Calculated properties

We ran r²SCAN+rVV10 on an In atom (bonded to 3 C, and to O of the surface) of intact adsorbed InMe3 on AlN(10-10), with one OH on each top Al and one H on each top N (coverage 1.08 per nm²) (remark: the surface is metastable, as it has a lower form) and found that its shortest bond length In-C is 2.17 Å, its longest bond length In-C is 2.21 Å, its bond length In-O (to the surface) is 2.33 Å and its height above the adsorbate-free surface's top heavy atom is 2.1 Å.